formula & space group & theory & remark & InAs–GaAs mixing energy (P42/mnm endmembers as reference) [meV atom⁻¹] \\
\hline
indium gallium arsenide (InGa3As4) & #38 & mBEEF & doubtful: it includes the strain energy of another functional's geometry & 22.63 \\
indium gallium arsenide (InGaAs2) & #65 & DFT (PBEsol) & - & 12.29 \\